rhombohedral perovskite LaNiO₃, Fe dopant on a Ni site (Fe_Ni), site fraction 1/8 by HSEsol → M_tot per cell 12 μ_B, maximum site-projected spin moment 3.664 μ_B
zinc-blende AlAs in F-43m, Ni substituting for Al, 1 in 16 by GGA-PBEsol (remark: doubtful: the moment doesn't fit the electron count, so bands are partly filled on this k-mesh) → M_tot per cell 1.889 μ_B, maximum site-projected spin moment 0.829 μ_B
monoclinic CuF₅Hg in C2/m, monoclinic, Cd dopant on a Cu site (Cd_Cu), site fraction 1/4 by r2SCAN+D3(BJ) (remark: doubtful: the moment doesn't fit the electron count, so bands are partly filled on this k-mesh) → M_tot per cell 1.843 μ_B, maximum site-projected spin moment 1.087 μ_B
Mg14Ge5O24 in Pbam, neutral Mg vacancy (site 6 of 6), 86-atom cell by GGA-PBEsol → M_tot per cell 2 μ_B, maximum site-projected spin moment 0.344 μ_B
delafossite CuGaO2 in R-3m, V substituting for Ga, 25% V by mBEEF → M_tot per cell 2 μ_B, maximum site-projected spin moment 1.933 μ_B, median energy of optical excitations 5.007 eV
V2WMoS8 in P-6m2, neutral W interstitial, 36-atom cell by HSE03 → M_tot per cell 3.091 μ_B, maximum site-projected spin moment 1.091 μ_B
GdBiO3 in Cm, neutral O vacancy (site 2 of 4), 30-atom cell by GGA-PBEsol → M_tot per cell 42 μ_B, maximum site-projected spin moment 6.840 μ_B
monoclinic Ga₃In₃N₈Sc₂ in Cm, monoclinic, neutral Ga vacancy (V_Ga) (site 1 of 3), periodic cell with 32 atoms by GGA-PBEsol (remark: doubtful: the cell, or its vacuum, may be too small for this result) → M_tot per cell 1 μ_B, maximum site-projected spin moment 0.224 μ_B
triclinic BaF₁₂Rh₂ in P1̄, triclinic, Cl dopant on a F site (Cl_F) (site 2 of 6), site fraction 1/24 by r2SCAN+D3(BJ) → M_tot per cell 8 μ_B, maximum site-projected spin moment 1.056 μ_B
triclinic Ag₃CsF₆ in P1, triclinic, neutral native Ag interstitial (Agᵢ), periodic cell with 30 atoms by HISS → M_tot per cell 1 μ_B, maximum site-projected spin moment 0.687 μ_B
tetragonal Al₂NiO₄ in I4₁/amd, tetragonal, Pt dopant on an Al site (Pt_Al), site fraction 1/8 by HSE12s → M_tot per cell 7 μ_B, maximum site-projected spin moment 1.782 μ_B
2H-Ag, substitutional Mn impurity (Mn_Ag), site fraction 1/36 by HSE06 hybrid DFT (remark: doubtful) → M_tot per cell 4.818 μ_B